{"formula": "gas-phase reaction Ru(EtCp)(dmpd) → Ru(dmpd) + EtCp", "case": "dmpd: 2,4-dimethylpentadienyl", "xc": "CCSD(T)//PBE0-D3(BJ)", "remark": "not checked against measurements", "ΔH_diss(298 K) of the bond [kJ/mol]": 556.6}
{"formula": "gas-phase reaction ScPhCl2 → ScCl2 + Ph", "xc": "r²SCAN-D4//PBE0-D3(BJ)", "remark": "not checked against measurements", "ΔH_diss(298 K) of the bond [kJ/mol]": 316.9}
{"formula": "the gas-phase reaction MgCl → Mg + Cl", "xc": "ωB97M-V//PBE0-D3(BJ)", "remark": "not checked against measurements", "ΔH_diss(298 K) of the bond [kJ/mol]": 299.9, "reaction free energy at 298 K and 1 bar [kJ/mol]": 276, "reaction free energy at 500 K and 1 bar [kJ/mol]": 259, "reaction free energy at 700 K and 1 bar [kJ/mol]": 242}
{"formula": "the gas-phase reaction Sc(MeCp)3 → Sc(MeCp)2 + MeCp", "xc": "CCSD(T)//PBE0-D3(BJ)", "remark": "not checked against measurements", "ΔH_diss(298 K) of the bond [kJ/mol]": 313.6}
{"formula": "the gas-phase reaction Y(SMe)3 → Y(SMe)2 + SMe", "xc": "CCSD(T)//PBE0-D3(BJ)", "remark": "not checked against measurements", "ΔH_diss(298 K) of the bond [kJ/mol]": 372.9}
{"formula": "gas-phase reaction ZnMe(NHtBu) → ZnMe + NHtBu", "xc": "CCSD(T)//PBE0-D3(BJ)", "remark": "not checked against measurements", "ΔH_diss(298 K) of the bond [kJ/mol]": 347.6}
{"formula": "gas-phase reaction BiCl2(NiPr2) → BiCl2 + NiPr2", "xc": "r²SCAN-D4//PBE0-D3(BJ)", "remark": "not checked against measurements", "ΔH_diss(298 K) of the bond [kJ/mol]": 163.5}
{"formula": "gas-phase reaction ZrCl(OMe)3 → ZrCl(OMe)2 + OMe", "xc": "CCSD(T)//PBE0-D3(BJ)", "remark": "not checked against measurements", "ΔH_diss(298 K) of the bond [kJ/mol]": 478.8}
{"formula": "gas-phase reaction GeCl3(OtBu) → GeCl3 + OtBu", "xc": "r²SCAN-D4//PBE0-D3(BJ)", "remark": "not checked against measurements", "ΔH_diss(298 K) of the bond [kJ/mol]": 332.0}
{"formula": "gas-phase reaction BrF3 → BrF2 + F", "xc": "ωB97M(2)//PBE0-D3(BJ)", "remark": "not checked against measurements", "ΔH_diss(298 K) of the bond [kJ/mol]": 232.7}
{"formula": "the gas-phase reaction Pd(PMe3)3 → Pd(PMe3)2 + PMe3", "xc": "ωB97M(2)//PBE0-D3(BJ)", "remark": "not checked against measurements", "ΔH_diss(298 K) of the bond [kJ/mol]": 87.9}
{"formula": "gas-phase reaction ScCp2(OtBu) → ScCp2 + OtBu", "xc": "PBE0-D3(BJ)", "remark": "not checked against measurements", "ΔH_diss(298 K) of the bond [kJ/mol]": 426.0, "ΔS_rxn at 298 K and 1 bar [J/(mol K)]": 194}